rutile GeO2 in P42/mnm, Mn on Ge's site / r²SCAN (remark: this charge state isn't settled) / QTAIM charge of the Mn atom with the defect in the -1 charge state: 1.89 e
HfZrO4 in P-1, Mn on Hf's site, an ordered alloy / r²SCAN / QTAIM charge of the Mn atom with the defect in the +2 charge state: 2.06 e / QTAIM charge of the Mn atom with the defect in the +1 charge state: 2.02 e / QTAIM charge of the Mn atom with the defect in the 0 charge state: 2.00 e / QTAIM charge of the Mn atom with the defect in the -1 charge state: 1.84 e / QTAIM charge of the Mn atom with the defect in the -2 charge state: 1.55 e
MnCl2(10-14), top Mn atom (originally bonded to 5 Cl) carrying 1 CNCH3, 1.58 nm² cell / r²SCAN+rVV10 / net Bader charge on the Mn atom: 1.43 e / net Bader charge of all ligands: 0.06 e / outward displacement of the Mn atom: 0.38 Å / shortest Mn-surface bond distance, d_min: 2.43 Å / no. of Mn-surface bonds left: 3